Calculated properties

crystal	space group	method	volume [Å³/atom]
tetragonal LaSb2O4Cl	P4/mmm	r2SCAN	16.6